{"compound": "Rh5Ir4Pt", "space_group": "P4/mmm", "method": "DFT-r2SCAN", "volume [Å³/atom]": 14.1}
{"compound": "Sc3Rh2Si4", "space_group": "C2/m", "method": "DFT-r2SCAN", "unscreened plasma energy of free electrons [eV]": 2.95, "least unscreened plasma energy over polarisations [eV]": 1.89, "lowest plasmon [eV]": 17.96, "sunlight absorbed by an opaque piece [%]": 46, "daylight through a 10 nm film [%]": 25, "width of hyperbolic range [eV]": 0.00}
{"compound": "KTl2TaCl8", "space_group": "P-1", "method": "r2SCAN+rVV10", "field gradient Vzz (K) [×10²¹ V/m²]": -3.04, "field gradient's asymmetry (K)": 0.54, "quadrupole coupling size (K) [MHz]": 4.43, "highest NQR line (K) [MHz]": 2.32, "field gradient Vzz (Tl) [×10²¹ V/m²]": 23.0, "field gradient's asymmetry (Tl)": 0.81}
{"compound": "MgTiCoIr", "space_group": "F-43m", "method": "DFT-r2SCAN", "nearest neighbours (Mg–Ir) [Å]": 2.63, "nearest neighbours (Ti–Co) [Å]": 2.63}
{"compound": "La2PdAl7", "space_group": "I4_1md", "method": "DFT-r2SCAN", "resistivity times mean free path along worst axis [×10⁻¹⁶ Ω m²]": 49.3}
{"compound": "Ti2TaAlC2", "space_group": "P63/mmc", "method": "DFT-r2SCAN", "reflectance (450 nm) [%]": 48, "reflectance (550 nm) [%]": 48, "reflectance (633 nm) [%]": 51, "reflectance (650 nm) [%]": 53}
{"compound": "TlCoMnSe3", "space_group": "P2_1/m", "method": "DFT-r2SCAN", "band centre from the Fermi level (filled shells, Mn 3d) [eV]": -3.46, "electrons per atom (filled shells, Se 4p)": 4.7, "band centre from the Fermi level (filled shells, Se 4p) [eV]": -3.08}
{"compound": "CuZrS3", "space_group": "P2_1/m", "method": "r2SCAN shifted to the HSE06 gap", "refractive index at 589 nm (along b)": 2.57, "refractive index at 589 nm (at 40° from a)": 2.85, "refractive index at 589 nm (at 31° from c)": 3.60}
{"compound": "Sc3RhGa3Ge2", "space_group": "P-62m", "method": "DFT-r2SCAN", "calculated band gap [eV]": 0.00}
{"compound": "NpSe2I2", "space_group": "C2/m", "method": "DFT-HSE06", "calculated least direct gap [eV]": 1.66}
{"compound": "strontium sulfate", "space_group": "P6_422", "experiment": "SrSO4 (celestine, Pnma): refractive index = 1.622; SrSO4 (phase not stated): refractive index = 1.622 (orthorhombic)", "method": "r2SCAN shifted to the HSE06 gap", "refractive index at 589 nm (across c)": 1.52, "refractive index at 589 nm (along c)": 1.56}
{"compound": "Ag12Zn3Al", "space_group": "P4/mmm", "method": "DFT-r2SCAN", "states at the Fermi level per eV per atom of its element (Ag 4d)": 0.045, "states at the Fermi level per eV per atom of its element (Zn 3d)": 0.004, "states at the Fermi level per eV per atom of its element (Al 3p)": 0.60}